{"formula": "monoclinic HfO2", "sg": "P21/c", "case": "In on Hf's site next to a vacancy of O, charge 0, spin 1/2, on the O site with 3 Hf at a mean 2.08 Å, about C1 symmetry, nucleus: O with 4 Hf at 2.13 to 2.32 Å, 4.11 Å from the atom with the most spin", "xc": "HSE", "remark": "this charge is never the stable one", "principal ¹⁷O hyperfine value (smallest in size) [MHz]": -10.5, "principal ¹⁷O hyperfine value (middle in size) [MHz]": -10.7, "principal ¹⁷O hyperfine value (largest in size) [MHz]": -22.5, "core-polarization part of the isotropic ¹⁷O hyperfine coupling [MHz]": 2.72}
{"formula": "α-quartz SiO₂", "case": "nearest-neighbor Mg_Si–V_O pair, charge -1, spin 1/2, about C1 symmetry, nucleus: O with 1 Si at 1.56 Å and 1 Mg at 1.84 Å, 3.38 Å from the atom with the most spin", "xc": "HSE", "principal ¹⁷O hyperfine value (smallest in size) [MHz]": -10.6, "principal ¹⁷O hyperfine value (middle in size) [MHz]": -10.7, "principal ¹⁷O hyperfine value (largest in size) [MHz]": -19.6, "core-polarization part of the isotropic ¹⁷O hyperfine coupling [MHz]": 2.10}